First-principles data

crystal & symmetry & functional & remark & result \\
\hline
InGa$_2$Te$_2$Se & #8 & PET-OMat-S+D3(BJ) (machine-learned potential) & - & isotropic shear modulus μ (Hill approximation) 12.24 GPa; Young's modulus (Voigt–Reuss–Hill average) 31.12 GPa; Voigt-Reuss-Hill Poisson ratio ν$_{VRH}$ 0.272 \\
Ti2VGe2 & P4/mbm & SevenNet-0 (machine-learned potential) & - & isotropic shear modulus μ (Hill approximation) 35.76 GPa; Young's modulus (Voigt–Reuss–Hill average) 98.07 GPa; single-crystal elastic constant C11 173.7 GPa; single-crystal elastic constant C12 127.3 GPa; single-crystal elastic constant C13 103.9 GPa; single-crystal elastic constant C33 142.1 GPa \\
FePt$_2$Ni & #119 & PET-OMat-S (machine-learned potential) & - & isotropic shear modulus μ (Hill approximation) 92.38 GPa; Young's modulus (Voigt–Reuss–Hill average) 240.8 GPa; single-crystal elastic constant C11 269.5 GPa; single-crystal elastic constant C12 178.0 GPa; single-crystal elastic constant C13 158.0 GPa; single-crystal elastic constant C33 313.2 GPa \\
MoPt$_4$ & #139 & MACE-MPA-0 (machine-learned potential) & - & isotropic shear modulus μ (Hill approximation) 75.54 GPa; Young's modulus (Voigt–Reuss–Hill average) 206.1 GPa; single-crystal elastic constant C11 378.9 GPa; single-crystal elastic constant C12 176.1 GPa; single-crystal elastic constant C13 209.1 GPa; single-crystal elastic constant C33 335.8 GPa \\
LaNdAl$_2$O$_2$Se$_4$ & #8 & MACE-MPA-0 (machine-learned potential) & - & isotropic shear modulus μ (Hill approximation) 42.10 GPa; Young's modulus (Voigt–Reuss–Hill average) 108.2 GPa; maximum phonon frequency at Γ (simulation cell) 553.9 cm⁻¹; Voigt-Reuss-Hill Poisson ratio ν$_{VRH}$ 0.285; polycrystalline longitudinal elastic wave velocity v$_l$ 4.834 km/s; v$_t$ (polycrystal) 2.649 km/s \\
SrPdGa$_2$Si & #5 & PET-OMat-S (machine-learned potential) & - & isotropic shear modulus μ (Hill approximation) 29.38 GPa; Young's modulus (Voigt–Reuss–Hill average) 76.84 GPa; Voigt-Reuss-Hill Poisson ratio ν$_{VRH}$ 0.308; polycrystalline longitudinal elastic wave velocity v$_l$ 4.192 km/s; v$_t$ (polycrystal) 2.210 km/s; Debye temperature from elastic constants 271.2 K \\
Y$_2$CoZn & #123 & MACE-MPA-0 (machine-learned potential) & - & isotropic shear modulus μ (Hill approximation) 34.94 GPa; Young's modulus (Voigt–Reuss–Hill average) 90.23 GPa; single-crystal elastic constant C11 129.9 GPa; single-crystal elastic constant C12 45.19 GPa; single-crystal elastic constant C13 51.20 GPa; single-crystal elastic constant C33 97.91 GPa \\
Ta$_2$W$_4$Mo & #8 & PET-OMat-S (machine-learned potential) & - & isotropic shear modulus μ (Hill approximation) 98.18 GPa; Young's modulus (Voigt–Reuss–Hill average) 261.4 GPa; Voigt-Reuss-Hill Poisson ratio ν$_{VRH}$ 0.331; polycrystalline longitudinal elastic wave velocity v$_l$ 4.776 km/s; v$_t$ (polycrystal) 2.400 km/s; Debye temperature from elastic constants 314.1 K \\
NaBC & #187 & AM05 & - & isotropic shear modulus μ (Hill approximation) 110.3 GPa; Young's modulus (Voigt–Reuss–Hill average) 261.6 GPa; single-crystal elastic constant C11 494.0 GPa; single-crystal elastic constant C12 74.18 GPa; single-crystal elastic constant C13 2.69 GPa; single-crystal elastic constant C33 219.3 GPa \\
ScAl5N6 & P31m & PBEsol & - & isotropic shear modulus μ (Hill approximation) 95.78 GPa; Young's modulus (Voigt–Reuss–Hill average) 245.8 GPa; single-crystal elastic constant C11 331.7 GPa; single-crystal elastic constant C12 145.2 GPa; single-crystal elastic constant C13 121.5 GPa \\
Zr$_5$RuFe$_4$ & #123 & MACE-MPA-0 (machine-learned potential) & - & isotropic shear modulus μ (Hill approximation) 56.86 GPa; Young's modulus (Voigt–Reuss–Hill average) 150.1 GPa; single-crystal elastic constant C11 262.6 GPa; single-crystal elastic constant C12 77.06 GPa; single-crystal elastic constant C13 78.97 GPa; single-crystal elastic constant C33 254.7 GPa \\
Nb$_5$In & #123 & PET-OMAD-S (machine-learned potential) & - & isotropic shear modulus μ (Hill approximation) 36.36 GPa; Young's modulus (Voigt–Reuss–Hill average) 100.4 GPa; single-crystal elastic constant C11 186.2 GPa; single-crystal elastic constant C12 131.3 GPa; single-crystal elastic constant C13 108.7 GPa; single-crystal elastic constant C33 191.1 GPa \\
MgCdZn$_4$O$_6$ & #65 & MACE-MPA-0 (machine-learned potential) & - & isotropic shear modulus μ (Hill approximation) 60.11 GPa; Young's modulus (Voigt–Reuss–Hill average) 159.8 GPa; maximum phonon frequency at Γ (simulation cell) 527.3 cm⁻¹; excess enthalpy over a mechanical mixture of I4/mmm MgZn$_2$O$_3$ and I4/mmm CdZn$_2$O$_3$ 17.77 meV/atom; Voigt-Reuss-Hill Poisson ratio ν$_{VRH}$ 0.329; polycrystalline longitudinal elastic wave velocity v$_l$ 6.093 km/s \\
Ca$_4$HfPtO$_8$ & #10 & MACE-MPA-0 (machine-learned potential) & - & isotropic shear modulus μ (Hill approximation) 59.09 GPa; Young's modulus (Voigt–Reuss–Hill average) 152.2 GPa; maximum phonon frequency at Γ (simulation cell) 626.2 cm⁻¹; excess enthalpy over a mechanical mixture of Pbam Ca$_2$PtO$_4$ and Pbam Ca$_2$HfO$_4$ 3.666 meV/atom; Voigt-Reuss-Hill Poisson ratio ν$_{VRH}$ 0.288; polycrystalline longitudinal elastic wave velocity v$_l$ 5.761 km/s \\
Li9SiGe2 & Immm & MACE-MPA-0 (machine-learned potential) & - & isotropic shear modulus μ (Hill approximation) 19.41 GPa; Young's modulus (Voigt–Reuss–Hill average) 47.68 GPa; maximum phonon frequency at Γ (simulation cell) 398.2 cm⁻¹; excess enthalpy over a mechanical mixture of Fm-3m Li$_3$Ge and Fm-3m Li$_3$Si 1.168 meV/atom; Voigt-Reuss-Hill Poisson ratio ν$_{VRH}$ 0.228; polycrystalline longitudinal elastic wave velocity v$_l$ 5.046 km/s \\
Co$_3$SiGe$_3$ & #8 & SevenNet-0 (machine-learned potential) & - & isotropic shear modulus μ (Hill approximation) 38.32 GPa; Young's modulus (Voigt–Reuss–Hill average) 104.8 GPa; maximum phonon frequency at Γ (simulation cell) 339.1 cm⁻¹; Voigt-Reuss-Hill Poisson ratio ν$_{VRH}$ 0.367; polycrystalline longitudinal elastic wave velocity v$_l$ 5.012 km/s; v$_t$ (polycrystal) 2.296 km/s \\
Mn4ZnGaC2 & P-6m2 & PET-OMat-S (machine-learned potential) & - & isotropic shear modulus μ (Hill approximation) 85.93 GPa; Young's modulus (Voigt–Reuss–Hill average) 217.3 GPa; single-crystal elastic constant C11 265.0 GPa; single-crystal elastic constant C12 92.42 GPa; single-crystal elastic constant C13 104.3 GPa; single-crystal elastic constant C33 252.0 GPa \\
Ir$_3$Ge & #140 & PET-OMat-S (machine-learned potential) & - & isotropic shear modulus μ (Hill approximation) 103.3 GPa; Young's modulus (Voigt–Reuss–Hill average) 275.3 GPa; single-crystal elastic constant C11 419.9 GPa; single-crystal elastic constant C12 189.7 GPa; single-crystal elastic constant C13 203.2 GPa; single-crystal elastic constant C33 435.3 GPa \\
YTa$_3$N$_6$ & #11 & MACE-MPA-0 (machine-learned potential) & - & isotropic shear modulus μ (Hill approximation) 107.0 GPa; Young's modulus (Voigt–Reuss–Hill average) 278.6 GPa; Voigt-Reuss-Hill Poisson ratio ν$_{VRH}$ 0.301 \\
SrMg$_5$In$_6$ & #65 & PET-OMat-S (machine-learned potential) & doubtful: it relaxed to a cell whose proportions differ from the given one's by over 8% & isotropic shear modulus μ (Hill approximation) 12.12 GPa; Young's modulus (Voigt–Reuss–Hill average) 32.51 GPa; Voigt-Reuss-Hill Poisson ratio ν$_{VRH}$ 0.342; polycrystalline longitudinal elastic wave velocity v$_l$ 3.205 km/s; v$_t$ (polycrystal) 1.572 km/s; Debye temperature from elastic constants 178.9 K \\
MnRh6CdIn4 & Cmmm & PET-OMat-S (machine-learned potential) & - & isotropic shear modulus μ (Hill approximation) 60.67 GPa; Young's modulus (Voigt–Reuss–Hill average) 159.9 GPa; maximum phonon frequency at Γ (simulation cell) 203.7 cm⁻¹; excess enthalpy over a mechanical mixture of Cmmm MnRh$_6$In$_5$ and Cmmm MnRh$_6$Cd$_5$ -17.41 meV/atom; Voigt-Reuss-Hill Poisson ratio ν$_{VRH}$ 0.318; polycrystalline longitudinal elastic wave velocity v$_l$ 4.661 km/s \\
Ti$_2$Ni$_2$Al & #127 & SevenNet-l3i5 (machine-learned potential) & - & isotropic shear modulus μ (Hill approximation) 33.34 GPa; Young's modulus (Voigt–Reuss–Hill average) 93.11 GPa; single-crystal elastic constant C11 196.3 GPa; single-crystal elastic constant C12 148.1 GPa; single-crystal elastic constant C13 135.7 GPa; single-crystal elastic constant C33 149.3 GPa \\
CoPdZrSi$_2$ & #22 & PET-OMat-S (machine-learned potential) & - & isotropic shear modulus μ (Hill approximation) 72.86 GPa; Young's modulus (Voigt–Reuss–Hill average) 190.7 GPa; excess enthalpy over a mechanical mixture of I4/mmm Co$_2$ZrSi$_2$ and I4/mmm Pd$_2$ZrSi$_2$ 55.00 meV/atom; Voigt-Reuss-Hill Poisson ratio ν$_{VRH}$ 0.308; polycrystalline longitudinal elastic wave velocity v$_l$ 6.120 km/s; v$_t$ (polycrystal) 3.222 km/s \\
Ru$_2$Cu$_7$PtAl$_4$ & #38 & MACE-MPA-0 (machine-learned potential) & - & isotropic shear modulus μ (Hill approximation) 23.70 GPa; Young's modulus (Voigt–Reuss–Hill average) 67.24 GPa; maximum phonon frequency at Γ (simulation cell) 340.8 cm⁻¹; excess enthalpy over a mechanical mixture of I4mm RuCu$_4$Al$_2$ and I4mm RuPt$_4$Al$_2$ -56.12 meV/atom; Voigt-Reuss-Hill Poisson ratio ν$_{VRH}$ 0.419; polycrystalline longitudinal elastic wave velocity v$_l$ 4.492 km/s \\